Calculated properties

| Crystal | Space group | Method | Result |
|---|---|---|---|
| Ga6Ta10B | P-31m, trigonal | DFT-r2SCAN | interband ε2 (3 eV) 16; interband ε2 (5 eV) 11 |
| AlNbTa2 | P4/mmm, tetragonal | DFT-r2SCAN | interband ε2 (3 eV) 17; interband ε2 (5 eV) 10 |
| AlMgCu2Te4 | I-42m, tetragonal | r2SCAN+rVV10 | interband ε2 (3 eV) 2.5; interband ε2 (5 eV) 8.9 |
| Ba2Sr3In4 | P-3m1 | DFT-r2SCAN | interband ε2 (3 eV) 6.5; interband ε2 (5 eV) 3.6 |
| GaIrRuY2 | Imm2, orthorhombic | DFT-r2SCAN | interband ε2 (0.5 eV) 54; interband ε2 (0.75 eV) 49; interband ε2 (1 eV) 35; interband ε2 (1.25 eV) 27; interband ε2 (1.5 eV) 20; interband ε2 (2 eV) 15 |
| PtBaSb2 | Cmcm, orthorhombic | r2SCAN+rVV10 | interband ε2 (0.5 eV) 45; interband ε2 (0.75 eV) 38; interband ε2 (1 eV) 20; interband ε2 (1.25 eV) 16; interband ε2 (1.5 eV) 14; interband ε2 (2 eV) 15 |
| Al2GaNi5 | I4/mmm, tetragonal | DFT-r2SCAN | interband ε2 (3 eV) 6.9; interband ε2 (5 eV) 12 |
| Sn3GaCu4Sr2 | P-4m2, tetragonal | DFT-r2SCAN | interband ε2 (0.5 eV) 46; interband ε2 (0.75 eV) 34; interband ε2 (1 eV) 20; interband ε2 (1.25 eV) 20; interband ε2 (1.5 eV) 20; interband ε2 (2 eV) 9.6 |
| Ca3MgRh | C2/m | DFT-r2SCAN | interband ε2 (3 eV) 4.8; interband ε2 (5 eV) 4.3 |
| NiRuAl2 | P4/mmm | DFT-r2SCAN | interband ε2 (0.5 eV) 34; interband ε2 (0.75 eV) 35; interband ε2 (1 eV) 24; interband ε2 (1.25 eV) 23; interband ε2 (1.5 eV) 21; interband ε2 (2 eV) 12 |
| β-ErH2 | Fm-3m | DFT-r2SCAN | interband ε2 (3 eV) 7.2; interband ε2 (5 eV) 4.5 |
| MgCu2-type Al2Ce | - | DFT-r2SCAN | interband ε2 (3 eV) 16; interband ε2 (5 eV) 9.8 |
| Ba2Pd5Sb4 | Fmmm | r2SCAN+rVV10 | interband ε2 (3 eV) 8.6; interband ε2 (5 eV) 7.5 |
| CuRh2La2 | C2/c, monoclinic | DFT-r2SCAN | interband ε2 (3 eV) 17; interband ε2 (5 eV) 8.6 |
| Ca2Cu3Zn4Al | P-4m2 | DFT-r2SCAN | interband ε2 (3 eV) 4.1; interband ε2 (5 eV) 4.7 |
| Au2ScY | P4/mmm, tetragonal | DFT-r2SCAN | interband ε2 (3 eV) 7.4; interband ε2 (5 eV) 5.9 |
| La6As5Se | C2/m, monoclinic | r2SCAN+rVV10 | interband ε2 (3 eV) 7.5; interband ε2 (5 eV) 7.9 |
| Sn3PtSr2 | Cm, monoclinic | DFT-r2SCAN | interband ε2 (0.5 eV) 34; interband ε2 (0.75 eV) 31; interband ε2 (1 eV) 36; interband ε2 (1.25 eV) 26; interband ε2 (1.5 eV) 21; interband ε2 (2 eV) 23 |
| In3Ga2Sn2 | C2/m | DFT-r2SCAN | interband ε2 (3 eV) 8.9; interband ε2 (5 eV) 2.0 |
| La6Ru2In | C2/m | DFT-r2SCAN | interband ε2 (0.5 eV) 87; interband ε2 (0.75 eV) 50; interband ε2 (1 eV) 34; interband ε2 (1.25 eV) 27; interband ε2 (1.5 eV) 25; interband ε2 (2 eV) 22 |
| GaInSr | Imm2, orthorhombic | DFT-r2SCAN | interband ε2 (0.5 eV) 31; interband ε2 (0.75 eV) 27; interband ε2 (1 eV) 28; interband ε2 (1.25 eV) 29; interband ε2 (1.5 eV) 28; interband ε2 (2 eV) 29 |
| BiLa5S4 | C2/m, monoclinic | r2SCAN+rVV10 | interband ε2 (3 eV) 4.8; interband ε2 (5 eV) 5.5 |
| In4Zn3AuBa2 | P-4m2, tetragonal | DFT-r2SCAN | interband ε2 (3 eV) 11; interband ε2 (5 eV) 4.9 |
| Y2RuGa3 | P63/mmc | DFT-r2SCAN | interband ε2 (0.5 eV) 26; interband ε2 (0.75 eV) 21; interband ε2 (1 eV) 42; interband ε2 (1.25 eV) 39; interband ε2 (1.5 eV) 24; interband ε2 (2 eV) 19 |
| Ag3SnSb | P21/m | DFT-r2SCAN | interband ε2 (3 eV) 8.9; interband ε2 (5 eV) 4.8 |
| CrTiB2 | Amm2, orthorhombic | DFT-r2SCAN | interband ε2 (3 eV) 20; interband ε2 (5 eV) 13 |
| Sn3GaIr2Sr2 | Cm, monoclinic | DFT-r2SCAN | interband ε2 (3 eV) 11; interband ε2 (5 eV) 6.4 |
| PdSe | R3m, rhombohedral | DFT-r2SCAN | interband ε2 (3 eV) 7.6; interband ε2 (5 eV) 5.0 |
| Ir3BaGe2 | P6/mmm, hexagonal | DFT-r2SCAN | interband ε2 (3 eV) 9.3; interband ε2 (5 eV) 6.1 |
| VNb3B7 | Cmcm, orthorhombic | DFT-r2SCAN | interband ε2 (3 eV) 13; interband ε2 (5 eV) 9.9 |
| BiBaSb | Cmcm, orthorhombic | r2SCAN+rVV10 | interband ε2 (0.5 eV) 33; interband ε2 (0.75 eV) 23; interband ε2 (1 eV) 19; interband ε2 (1.25 eV) 13; interband ε2 (1.5 eV) 8.3; interband ε2 (2 eV) 8.1 |
| NbTa4Ge3 | I4/mcm, tetragonal | DFT-r2SCAN | interband ε2 (0.5 eV) 73; interband ε2 (0.75 eV) 47; interband ε2 (1 eV) 39; interband ε2 (1.25 eV) 29; interband ε2 (1.5 eV) 25; interband ε2 (2 eV) 25 |